{"formula": "indium monoselenide (InSe)", "case": "2D form, two layers, turned 180°, Se over Se", "xc": "HSE06@PBE", "computed band-gap energy [eV]": 1.83}